DFT results

r2SCAN+rVV10 run on tetragonal PdCoZr4 [P4/mcc] finished: energy of formation = -0.35 eV/atom
DFT (r2SCAN) run on orthorhombic FeWMnB2 [Cmmm] (remark: doubtful: it includes the strain energy of another functional's geometry) finished: energy of formation = -0.27 eV/atom
r2SCAN+rVV10 run on orthorhombic FeGeOSe [Pca2_1] (remark: not the ground state) finished: energy of formation = -0.67 eV/atom
DFT-LDA run on tetragonal Rh5Ti4Sc [P4/mmm] (remark: doubtful: it includes the strain energy of another functional's geometry) finished: energy of formation = -0.81 eV/atom
AM05 run on orthorhombic Ag2Mg5Ca [Immm] (remark: doubtful: it includes the strain energy of another functional's geometry) finished: energy of formation = -0.13 eV/atom
hybrid DFT (HSE06) run on Cr2CoB2 [P4/mbm] (remark: doubtful: it includes the strain energy of another functional's geometry) finished: energy of formation = -0.16 eV/atom
r2SCAN+D4+SOC run on monoclinic Sb2SSeTe [C2/m] (remark: doubtful: it includes the strain energy of another functional's geometry) finished: energy of formation = -0.24 eV/atom
r2SCAN+rVV10 run on MnNiS4 [Imma] (remark: not the ground state) finished: energy of formation = -0.63 eV/atom
DFT (PBEsol) run on monoclinic GaPd6Ca2 [C2/m] finished: energy of formation = -0.62 eV/atom
PET-MAD-S 1.6 (machine-learned potential) run on In2Ag12AlGa [I4/mmm] finished: energy of formation = -0.01 eV/atom
r2SCAN-L run on orthorhombic Rb4IBr3F4 [Amm2] (remark: doubtful: it includes the strain energy of another functional's geometry) finished: energy of formation = -1.95 eV/atom
DFT (PBEsol) run on SrPbSe2 [R-3m] finished: energy of formation = -1.29 eV/atom
r2SCAN+D3(BJ) run on monoclinic Sb2STe2 [P2/m] finished: energy of formation = -0.16 eV/atom
DFT-LDA run on rhombohedral Ag6Pt7 [R-3m] (remark: doubtful: it includes the strain energy of another functional's geometry) finished: energy of formation = 0.09 eV/atom
optB88-vdW run on monoclinic Ti3Ta5Si8 [Cm] (remark: doubtful: it includes the strain energy of another functional's geometry) finished: energy of formation = -0.45 eV/atom
rVV10 run on trigonal Ga2Mn2Se5 [P-3m1] (remark: not the ground state) finished: energy of formation = -0.43 eV/atom
PET-MAD-S 1.6 (machine-learned potential) run on orthorhombic Al5GaP3Sb3 [Pmm2] finished: energy of formation = -0.43 eV/atom
DFT (PBEsol) run on monoclinic Hg2Cd2SeTe3 [Pm] finished: energy of formation = -0.28 eV/atom
r2SCAN+SOC run on hexagonal Zr2Si (dizirconium silicide) [P-62m] finished: energy of formation = -0.78 eV/atom; vs observed: Zr2Si (I4/mcm): formation enthalpy = -210 kJ/mol, or -0.724 eV/atom (298 K)
r2SCAN+D3(BJ)-ATM run on tetragonal Sn5AgSb4 [I4/mmm] finished: energy of formation = 0.08 eV/atom
MS-PBEl run on hexagonal SnAuBa [P6_3/mmc] (remark: doubtful: it includes the strain energy of another functional's geometry) finished: energy of formation = -0.76 eV/atom
DFT (r2SCAN) run on rhombohedral AlPtLa2 [R3m] finished: energy of formation = -0.80 eV/atom
DFT (r2SCAN) run on hexagonal Ni5Co [P-6m2] finished: energy of formation = 0.02 eV/atom
r2SCAN+D3(BJ) run on monoclinic Zr2Hf2S7Se [Cm], free-standing 2D crystal, 1 monolayer finished: energy of formation = -1.76 eV/atom